We ran HSE on Rb2K2ZnBi2 (R-3m) and found that its computed minimum direct band gap is 0.989 eV and its hole effective mass (harmonic mean over directions) is 1.258 m0. When rhombohedral cesium indium bismuth iodide Cs₂InBiI₆ (R-3, #148) is calculated with HSE, the computed minimum direct band gap is 1.335 eV. We ran evGW0@r2SCAN on monoclinic B₂SbAs (Cm, #8) and found that its computed minimum direct band gap is 1.305 eV. We ran HISS on orthorhombic K₃NbSe₂Te₂ (Fmm2, #42) and found that its computed minimum direct band gap is 2.256 eV and its hole effective mass (harmonic mean over directions) is 0.762 m0.